β-Si3N4, complex formed by Si-site Ge and a Si-on-N antisite defect (Ge_{Si}–Si_{N}); PBE0 (remark: some electrons of Ge_Si–Si_N(-3) may be the host's own; Ge_Si–Si_N can rearrange into a lower defect); (−1/−3) defect level above the top of the valence band: 5.83 eV
zincite (ZnO), complex formed by Zn-site Ga and Zn-site Sn (Ga_{Zn}–Sn_{Zn}); PBE0; (+3/+1) defect level above the top of the valence band: 2.39 eV
As2 La1 O2 Y1 Zn2 (P4mm), As vacancy defect (Vac_{As}), site 1a at 0 0 0.46; HSE06 hybrid DFT; (+1/0) defect level above the top of the valence band: 1.20 eV; (+1/0) defect level below the bottom of the conduction band: 0.37 eV; (0/−1) defect level above the top of the valence band: 1.26 eV; (0/−1) defect level below the bottom of the conduction band: 0.32 eV; (−1/−2) defect level above the top of the valence band: 1.36 eV; (−1/−2) defect level below the bottom of the conduction band: 0.21 eV
Ti3SnO8 (Immm), O vacancy, site 4i at 0 0 0.31; r2SCAN with HSE06 band edges (remark: further charges may be stable; By its imaginary polar vibration the perfect crystal would distort at 0 K, and these numbers are for the undistorted form); (+2/+1) defect level above the top of the valence band: 3.07 eV; (+2/+1) defect level below the bottom of the conduction band: 0.31 eV
Cu1 La3 Se7 Sn1 (P6_3), Se-site F (F_{Se}), site 6c at 0.1 0.25 0.47; HSE06 hybrid DFT (remark: further charges may be stable); (+1/−1) defect level above the top of the valence band: 1.89 eV; (+1/−1) defect level below the bottom of the conduction band: 0.29 eV
monoclinic HfO2 (P21/c), S on O's site next to interstitial F; HSE06 hybrid DFT (remark: S_O–F_i(+6) can rearrange into a lower defect; S_O–F_i(+6) may not be converged; S_O–F_i(+5) can rearrange into a lower defect; the host may rearrange around S_O–F_i(+5); S_O–F_i(+5) may not be converged; S_O–F_i can rearrange into a lower defect); (+6/+5) defect level above the top of the valence band: 0.36 eV; (+6/+5) defect level below the bottom of the conduction band: 5.33 eV
Cd2 Hg1 O3 (R-3m), Cd self-interstitial (Cd_{i}); HSE06 hybrid DFT (remark: further charges may be stable); (+2/+1) defect level above the top of the valence band: 1.24 eV; (+2/+1) defect level below the bottom of the conduction band: 0.07 eV; (+1/0) defect level above the top of the valence band: 1.30 eV; (+1/0) defect level below the bottom of the conduction band: 0.02 eV
wurtzite GaN, complex formed by Ga-site C and Ga-site Zn (C_{Ga}–Zn_{Ga}); r2SCAN meta-GGA; (+1/0) defect level above the top of the valence band: 0.46 eV